## AuCs2Cl4 (space group P-1)
rev-vdW-DF2 results
volume: 32.8 Å³/atom

## Ti6NbMo (space group R-3m)
r²SCAN results
volume: 17.0 Å³/atom

## Tl2I4O3 (space group Cm), treated as non-magnetic
r2SCAN+rVV10 results
volume: 28.9 Å³/atom

## YPd2Be3 (space group P6/mmm)
GGA-PBEsol results
volume: 13.8 Å³/atom